First-principles data

According to PET-MAD-S 1.6+D3(BJ) (machine-learned potential), AlBNSb (P-6m2) has a volume of 18 Å³/atom. At the PET-MAD-S 1.6 (machine-learned potential) level, Ag5In4Sn (Cm) (under biaxial strain of +2% in the (010) plane) shows a volume of 22 Å³/atom. At the DFT (PBEsol) level, Ga2NSb (P3m1) (at 5 GPa) shows a volume of 17 Å³/atom. According to r2SCAN+D3(BJ), Bi3Sb3Se4S2 (P3m1) has a volume of 28 Å³/atom. At the DFT (PBEsol) level, BaSrPb2O6 (P4/mmm) shows a volume of 15 Å³/atom. According to DFT-LDA, CSi3 (R3m) has a volume of 14 Å³/atom. At the r2SCAN+rVV10 level, PbZrN2 (P3m1) (at 1.5 GPa) shows a volume of 19 Å³/atom. At the PW91 level, Li2In3Sn2Pb (Pmmm) (+0.75% biaxial strain in the (001) plane) shows a volume of 26 Å³/atom.